Simulation summary

1. am-SiO2 with 4.1 F per nm² of surface, etch step (*O)2SiF2 + F(g) → (*O)SiF3 + *O• (F• breaking the Si-O back bond, from the Si side), reactant-state bonds at one Si centre: r(Si–F) = 1.56/1.58 Å, r(Si–O) = 1.60/1.61 Å, cell area = 1.45 nm²: HSE06-D3(BJ)//r²SCAN+rVV10 (remark: this method missed its lab check on barriers; one patch of a glass that a learned potential made; one site of one small amorphous model; semilocal DFT tends to lower or remove radicals' barriers; the saddle covers only a later part of the step; the surface is metastable, as it has a lower form) ΔE‡ relative to the initial state -0.02 eV, transition state energy with respect to the separated reactants -0.08 eV, overall energy barrier (largest energy rise from any state to any later state) 0.00 eV